nickel trifluoride [#12] / r²SCAN+U / net magnetic moment 0.25 μB per atom
LiZr2RuS6 [R-3] / r²SCAN+rVV10 / net magnetic moment 0.10 μB per atom
CsNa5S3 [#38] / r²SCAN / net magnetic moment 0.00 μB per atom
osmium sesquisilicide [#116] / r²SCAN / net magnetic moment 0.00 μB per atom
Ca2Ir3Li [#194] / r²SCAN (remark: the magnetic order is undecided) / net magnetic moment 0.22 μB per atom
InSeCl [R3m] / r²SCAN+rVV10 / net magnetic moment 0.00 μB per atom
O5TaV [#63] / r²SCAN / net magnetic moment 0.00 μB per atom
CuEuLuTe3 [#63] / r²SCAN+rVV10 / net magnetic moment 1.17 μB per atom
InNa5O4 [#59] / r²SCAN / net magnetic moment 0.00 μB per atom
BaO3S2 [#2] / r²SCAN+rVV10 / net magnetic moment 0.00 μB per atom
Al5Ce4Ni15 [#65] / r²SCAN (remark: the magnetic order is undecided) / net magnetic moment 0.04 μB per atom
HMn2O4 [#7] / r²SCAN+U / net magnetic moment 1.00 μB per atom
HfO8ThTi2 [#82] / r²SCAN / net magnetic moment 0.00 μB per atom
Ac5Pt3 [#193] / r²SCAN+rVV10 / net magnetic moment 0.00 μB per atom
YMg3N3 [R-3m] / r²SCAN / net magnetic moment 0.00 μB per atom
Hg6Si2O7 [C2/m] / r²SCAN / net magnetic moment 0.00 μB per atom
BrClEu2F2 [#129] / r²SCAN (remark: the magnetic order is undecided) / net magnetic moment 0.00 μB per atom
AsInY2 [#59] / r²SCAN / net magnetic moment 0.05 μB per atom
CuIMnS [#24] / HSE / net magnetic moment 0.00 μB per atom
Co7Fe4Mn4Si5 [#160] / r²SCAN / net magnetic moment 1.33 μB per atom
La2Mn2O3S2 [#139] / r²SCAN / net magnetic moment 0.00 μB per atom
Bi2InLuO6 [#146] / r²SCAN+U / net magnetic moment 0.00 μB per atom
Cs2NaS4Ta [#36] / r²SCAN / net magnetic moment 0.00 μB per atom
Au2BInSe4 [#23] / r²SCAN+rVV10 / net magnetic moment 0.00 μB per atom
AlCoSi [#216] / r²SCAN+rVV10 / net magnetic moment 0.00 μB per atom
LiYHfO4 [I-4m2] / HSE / net magnetic moment 0.00 μB per atom
Na3NiF6 [C2/m] / r²SCAN+U (remark: the magnetic order is undecided) / net magnetic moment 0.10 μB per atom
Ba2Cd3Al [R-3m] / r²SCAN+rVV10 / net magnetic moment 0.00 μB per atom
Ca2LiSb [#194] / GGA-PBE / net magnetic moment 0.00 μB per atom
CaMgS2 [#166] / r²SCAN+rVV10 / net magnetic moment 0.00 μB per atom
Cu2EuLi2 [#139] / r²SCAN / net magnetic moment 1.45 μB per atom
C2Dy8Ge5 [#82] / r²SCAN (remark: 4f moments left out) / net magnetic moment 0.00 μB per atom